Simulation summary

RbMgNaTe2 [I-4m2] | TM | theoretical minimum direct energy gap: 2.211 eV
rhombohedral RbK₄CuAs₂ [R-3m, #166], at the lattice parameters of RbK₄CuSb₂ | HSE06 | theoretical minimum direct energy gap: 0.919 eV | GH: 3.59 GPa | Hill-averaged Young's modulus: 8.89 GPa | single-crystal elastic constant C33: 6.20 GPa | single-crystal elastic constant C44: 2.45 GPa | polycrystalline Poisson's ratio ν (Hill average): 0.239